Formula & Space group & Theory & Result \\
\hline
KO6SrTbW & F-43m & r2SCAN meta-GGA & density-of-states mass of conduction electrons 3.7 mₑ; conduction-band effective DOS at room temperature 1.8e+20 per cm³; energy offset of the second conduction band from the first 0.00 eV; hole effective mass 2.5 mₑ; effective hole mass for density of states calculations 8.0 mₑ; hole effective density of states (Nv) at room temperature 5.7e+20 per cm³ \\
SrHfS3 & R-3 & r2SCAN+rVV10 & density-of-states mass of conduction electrons 4.1 mₑ; conduction-band effective DOS at room temperature 2.1e+20 per cm³; energy offset of the second conduction band from the first 0.31 eV; hole effective mass 0.93 mₑ; effective hole mass for density of states calculations 1.3 mₑ; hole effective density of states (Nv) at room temperature 3.9e+19 per cm³ \\
CaSeO3 & P21/c & r2SCAN meta-GGA & density-of-states mass of conduction electrons 2.6 mₑ; conduction-band effective DOS at room temperature 1.1e+20 per cm³; energy offset of the second conduction band from the first 0.08 eV; hole effective mass 4.6 mₑ; effective hole mass for density of states calculations 8.8 mₑ; hole effective density of states (Nv) at room temperature 6.6e+20 per cm³ \\
N3PSi & P21 & r2SCAN meta-GGA & density-of-states mass of conduction electrons 2.4 mₑ; conduction-band effective DOS at room temperature 9.4e+19 per cm³; energy offset of the second conduction band from the first 0.00 eV; hole effective mass 1.9 mₑ; effective hole mass for density of states calculations 3.5 mₑ; hole effective density of states (Nv) at room temperature 1.6e+20 per cm³ \\
BiO6SbSn & P312 & r2SCAN meta-GGA & density-of-states mass of conduction electrons 0.48 mₑ; conduction-band effective DOS at room temperature 8.3e+18 per cm³; energy offset of the second conduction band from the first 1.97 eV; hole effective mass 0.69 mₑ; effective hole mass for density of states calculations 1.1 mₑ; hole effective density of states (Nv) at room temperature 2.8e+19 per cm³ \\
C13H7Cl2N2O2 & P-1 & r2SCAN+rVV10 & density-of-states mass of conduction electrons 11 mₑ; conduction-band effective DOS at room temperature 8.6e+20 per cm³; energy difference from the first conduction band to the next with the same spin 1.54 eV; hole effective mass 26 mₑ; effective hole mass for density of states calculations 13 mₑ; hole effective density of states (Nv) at room temperature 1.1e+21 per cm³ \\
ordered Cs2Rb0.5K0.5Bi & P-6m2 & r2SCAN+rVV10 & density-of-states mass of conduction electrons 0.16 mₑ; conduction-band effective DOS at room temperature 1.6e+18 per cm³; energy offset of the second conduction band from the first 1.71 eV; hole effective mass 2.1 mₑ; effective hole mass for density of states calculations 3.7 mₑ; hole effective density of states (Nv) at room temperature 1.8e+20 per cm³ \\
hexagonal elpasolite AlCs2F6Na & R-3m & r2SCAN meta-GGA & density-of-states mass of conduction electrons 0.48 mₑ; conduction-band effective DOS at room temperature 8.2e+18 per cm³; energy offset of the second conduction band from the first 1.17 eV; effective hole mass for density of states calculations 27 mₑ; hole effective density of states (Nv) at room temperature 3.5e+21 per cm³; splitting of the top two valence bands 0.03 eV \\
C8H8ClN3S & P-1 & r2SCAN+rVV10 & density-of-states mass of conduction electrons 4.5 mₑ; conduction-band effective DOS at room temperature 2.4e+20 per cm³; energy offset of the second conduction band from the first 0.08 eV; hole effective mass 7.8 mₑ; effective hole mass for density of states calculations 7.2 mₑ; hole effective density of states (Nv) at room temperature 4.8e+20 per cm³ \\
squaric acid (C4H2O4) & - & r2SCAN+rVV10 & density-of-states mass of conduction electrons 2.8 mₑ; conduction-band effective DOS at room temperature 1.2e+20 per cm³; energy offset of the second conduction band from the first 0.00 eV; hole effective mass 1.3 mₑ; effective hole mass for density of states calculations 2.5 mₑ; hole effective density of states (Nv) at room temperature 9.9e+19 per cm³ \\
BiCaIMg & R-3m & r2SCAN+rVV10 & density-of-states mass of conduction electrons 1.4 mₑ; conduction-band effective DOS at room temperature 4.3e+19 per cm³; energy offset of the second conduction band from the first 0.33 eV; hole effective mass 0.82 mₑ; effective hole mass for density of states calculations 1.9 mₑ; hole effective density of states (Nv) at room temperature 6.6e+19 per cm³ \\
CsPrTiSe4 & P21/m & r2SCAN+rVV10 & density-of-states mass of conduction electrons 3.6 mₑ; conduction-band effective DOS at room temperature 1.7e+20 per cm³; energy offset of the second conduction band from the first 0.05 eV; hole effective mass 0.98 mₑ; effective hole mass for density of states calculations 2.2 mₑ; hole effective density of states (Nv) at room temperature 8.3e+19 per cm³ \\